| formula | symmetry | system | functional | remark | Eb of interstitial F to the vacancy (no ZPE, Eb > 0 for attraction) [eV] | F–vacancy binding energy (relative to interstitial F, positive for attraction, with r2SCAN ZPE correction) [eV] |
|---|---|---|---|---|---|---|
| Ta2AlC | P63/mmc | F trapped at a vacancy of C, F next to 3 Ta and 3 Al | r²SCAN+rVV10 on rescaled r²SCAN geometries | not checked against measurements; a site further from the vacancy may bind it more | -0.88 | -0.91 |